## rhombohedral SbI3 (space group R-3, rhombohedral)
HSE06 results
computed smallest direct gap: 2.58 eV
lab value: band gap 2.3 eV

## Li3CrCl6 (space group C2/m)
r2SCAN+U results
calculated density: 2.37 g/cc
signed distance to the hull of all other phases (positive above): 37 meV/atom

## monoclinic GaPO4 (space group Cc, monoclinic)
r2SCAN0 results
heat of formation: -2.39 eV per atom
lab value: GaPO4 (trigonal, P3121): formation enthalpy -1413 kJ/mol

## Cs3CuO3 (space group P63/m)
r2SCAN results
computed smallest direct gap: 0.94 eV

## W2IrB2 (space group Pnnm)
r2SCAN results
calculated density: 17.18 g/cc
signed distance to the hull of all other phases (positive above): 55 meV/atom
atomisation energy per atom: 7.41 eV per atom
DOS(E_F): 0.39 per eV per atom

## CsPdCl3 (space group P63/mmc)
r2SCAN+rVV10 results
computed smallest direct gap: 1.28 eV

## orthorhombic PaTaN3 (space group Pnma, orthorhombic)
r2SCAN results
heat of formation: -1.48 eV per atom

## trirutile-type LiV2F6
PBE results
average volume per atom: 11.6 A^3/atom

## Sr(OH)Cl·2H2O (space group Cm)
r2SCAN+rVV10 results
heat of formation: -1.56 eV per atom

## Fr2KScBr6 (space group Fm-3m)
r2SCAN+rVV10 results
average volume per atom: 37.1 A^3/atom

## rhombohedral Mn6Cr2O9 (space group R-3, rhombohedral)
r2SCAN+U results
net magnetization: 0.00 Bohr magnetons per atom

## hexagonal TaVH2Se4 (space group P-6m2, hexagonal), gap: HSE06, wavelength: 589, thickness: 500
r2SCAN+rVV10 with independent particles and HSE06's gap results
ε_∞ (IPA): 11.24